DFT results

With DFT-PBEsol, we obtain for Li-Hf co-doped wurtzite GaN with 12.5% Li and 25% Hf on the cation sites (fully relaxed, single Ga30Hf12Li6N48 SQS, single domain) (remark: the same calculation in r2SCAN+rVV10 missed its lab check) a piezoelectric constant d33 of 34.6 pm/V, a piezoelectric constant d31 of -11.3 pm/V, a piezoelectric constant d15 of -2.7 pm/V and a piezoelectric constant d33,f of a clamped film (along c) of 18.94 pm/V. Calculations on Sc-substituted polar orthorhombic HfO2 with Sc on 6.25% of cation sites, having compensating vacancies on 1.56% and uncompensated vacancies on 3.12% of its O sites (no applied stress, random alloy modelled by one Hf30Sc2O61 SQS, single-domain, axis convention: 1 the longest axis, 3 parallel to P on the fluorite-referenced branch) with DFT-PBEsol (remark: not checked against measurements) yield a piezoelectric constant d33 of -2.8 pm/V, a piezoelectric constant d31 of -2.0 pm/V, a piezoelectric constant d32 of -1.7 pm/V, a piezoelectric constant d15 of -2.4 pm/V, a piezoelectric constant d24 of 7.5 pm/V and a piezoelectric constant d33,f of a clamped film (along c) of -4.02 pm/V. Calculations on polar orthorhombic ZrO2 with both Si substitution (6.25% of cation sites) and uncompensated O-site vacancies (3.12% of O sites) (no applied stress, random alloy modelled by one Zr30Si2O62 SQS, single-domain, axis convention: 1 the longest axis, 3 parallel to P on the fluorite-referenced branch) with DFT (LDA) (remark: not checked against measurements) yield a piezoelectric constant d33 of -3.0 pm/V, a piezoelectric constant d31 of -0.8 pm/V, a piezoelectric constant d32 of -1.7 pm/V, a piezoelectric constant d15 of -0.2 pm/V, a piezoelectric constant d24 of 10.5 pm/V and a piezoelectric constant d33,f of a clamped film (along c) of -3.94 pm/V. With hybrid DFT (HSE06), we obtain for polar orthorhombic (Pca21) Hf0.5Zr0.5O2 with Y on 6.25% of the cation sites, Gd on 6.25% of the cation sites and compensating vacancies on 3.12% of the O sites (stress-free, one quasi-random Hf14Zr14Y2Gd2O62 cell, single domain, axis 1 the long one and 3 along the polarization as counted from fluorite) (remark: not checked against measurements) a piezoelectric constant d33 of -0.5 pm/V, a piezoelectric constant d31 of 0.2 pm/V, a piezoelectric constant d32 of -2.7 pm/V, a piezoelectric constant d15 of 1.8 pm/V, a piezoelectric constant d24 of 8.4 pm/V and a piezoelectric constant d33,f of a clamped film (along c) of -1.35 pm/V. With DFT (r2SCAN), we obtain for wurtzite-structure AlN with an overall cation-site Y fraction of 8.33% and the dopants filling adjacent cation layers along c in turn (σ = 0, Al44Y4N48 supercell, monodomain) (remark: the same calculation in r2SCAN+rVV10 missed its lab check) a piezoelectric constant d33 of 6.3 pm/V, a piezoelectric constant d31 of -2.6 pm/V, a piezoelectric constant d15 of -4.0 pm/V and a piezoelectric constant d33,f of a clamped film (along c) of 4.53 pm/V. With r2SCAN+rVV10, we obtain for HfO2:Ce (Pca2₁, Ce on 25% of cation sites) (no applied stress, random alloy modelled by one Hf24Ce8O64 SQS, single-domain, axis convention: 1 the longest axis, 3 parallel to P on the fluorite-referenced branch) (remark: not checked against measurements) a piezoelectric constant d33 of -2.9 pm/V, a piezoelectric constant d31 of -0.9 pm/V, a piezoelectric constant d32 of -1.6 pm/V, a piezoelectric constant d15 of -1.1 pm/V, a piezoelectric constant d24 of 8.2 pm/V and a piezoelectric constant d33,f of a clamped film (along c) of -3.85 pm/V. Calculations on Mg-Ge co-doped wurtzite GaN with 4.17% Mg and 4.17% Ge on the cation sites (fully relaxed, single Ga44Mg2Ge2N48 SQS, single domain) with DFT (r2SCAN) (remark: the same calculation in r2SCAN+rVV10 missed its lab check) yield a piezoelectric constant d33 of 2.6 pm/V, a piezoelectric constant d31 of -1.4 pm/V, a piezoelectric constant d15 of -3.0 pm/V and a piezoelectric constant d33,f of a clamped film (along c) of 1.94 pm/V. Calculations on wurtzite-type Al0.83Sc0.17N with yttrium substituted on 2.08% of the cation sites (fully relaxed, single Al39Sc8YN48 SQS, single domain) with DFT (LDA) (remark: the same calculation in r2SCAN+rVV10 missed its lab check) yield a piezoelectric constant d33 of 13.3 pm/V, a piezoelectric constant d31 of -5.2 pm/V, a piezoelectric constant d15 of -3.5 pm/V and a piezoelectric constant d33,f of a clamped film (along c) of 8.13 pm/V. With hybrid DFT (HSE06), we obtain for polar orthorhombic (Pca21) HfO2 with Cr on 12.5% of the cation sites and compensating vacancies on 3.12% of the O sites (stress-free, one quasi-random Hf28Cr4O62 cell, single domain, axis 1 the long one and 3 along the polarization as counted from fluorite) (remark: not checked against measurements) a piezoelectric constant d33 of -1.6 pm/V, a piezoelectric constant d31 of -2.9 pm/V, a piezoelectric constant d32 of -1.3 pm/V, a piezoelectric constant d15 of -3.4 pm/V, a piezoelectric constant d24 of 5.4 pm/V and a piezoelectric constant d33,f of a clamped film (along c) of -2.81 pm/V. With DFT-PBEsol, we obtain for wurtzite-type Al0.67Sc0.33N with yttrium substituted on 12.5% of the cation sites (fully relaxed, single Al26Sc16Y6N48 SQS, single domain) (remark: the same calculation in r2SCAN+rVV10 missed its lab check) a piezoelectric constant d33 of 45.2 pm/V, a piezoelectric constant d31 of -16.5 pm/V, a piezoelectric constant d15 of -2.5 pm/V and a piezoelectric constant d33,f of a clamped film (along c) of 18.82 pm/V. Calculations on wurtzite GaN with Zn on 25% of the cation sites and Zr on 25% of the cation sites (stress-free, one quasi-random Ga24Zn12Zr12N48 cell, single domain) with r2SCAN+rVV10 (remark: this method missed its lab check) yield a piezoelectric constant d33 of 23.7 pm/V, a piezoelectric constant d31 of -8.5 pm/V, a piezoelectric constant d15 of -4.1 pm/V and a piezoelectric constant d33,f of a clamped film (along c) of 13.51 pm/V. Calculations on hexagonal wurtzite Al0.67Sc0.33N with a cation-site Ca fraction of 8.33% and an anion-site O fraction of 8.33% (fully relaxed, single Al28Sc16Ca4N44O4 SQS, single domain) with DFT-PBEsol (remark: the same calculation in r2SCAN+rVV10 missed its lab check) yield a piezoelectric constant d33 of 31.7 pm/V, a piezoelectric constant d31 of -12.0 pm/V, a piezoelectric constant d15 of -3.7 pm/V and a piezoelectric constant d33,f of a clamped film (along c) of 14.51 pm/V. Calculations on wurtzite-type AlN with erbium substituted on 25% of the cation sites (fully relaxed, single Al36Er12N48 SQS, single domain) with r2SCAN+rVV10 (remark: this method missed its lab check) yield a piezoelectric constant d33 of 12.0 pm/V, a piezoelectric constant d31 of -5.1 pm/V, a piezoelectric constant d15 of -4.1 pm/V and a piezoelectric constant d33,f of a clamped film (along c) of 7.29 pm/V. With r2SCAN+rVV10, we obtain for wurtzite GaN with Be on 16.7% of the cation sites and Si on 16.7% of the cation sites (stress-free, one quasi-random Ga32Be8Si8N48 cell, single domain) (remark: this method missed its lab check) a piezoelectric constant d33 of 2.0 pm/V, a piezoelectric constant d31 of -0.9 pm/V, a piezoelectric constant d15 of -1.7 pm/V and a piezoelectric constant d33,f of a clamped film (along c) of 1.54 pm/V. Calculations on Ca-Hf co-doped wurtzite Al0.67Sc0.33N with 2.08% Ca and 2.08% Hf on the cation sites (fully relaxed, single Al30Sc16HfCaN48 SQS, single domain) with hybrid DFT (HSE06) (remark: the same calculation in r2SCAN+rVV10 missed its lab check) yield a piezoelectric constant d33 of 25.1 pm/V, a piezoelectric constant d31 of -9.0 pm/V, a piezoelectric constant d15 of -2.3 pm/V and a piezoelectric constant d33,f of a clamped film (along c) of 13.08 pm/V. With hybrid DFT (HSE06), we obtain for wurtzite-type Al0.75Sc0.25N with gallium substituted on 25% of the cation sites (fully relaxed, single Al24Sc12Ga12N48 SQS, single domain) (remark: the same calculation in r2SCAN+rVV10 missed its lab check) a piezoelectric constant d33 of 11.5 pm/V, a piezoelectric constant d31 of -4.4 pm/V, a piezoelectric constant d15 of -2.8 pm/V and a piezoelectric constant d33,f of a clamped film (along c) of 7.25 pm/V.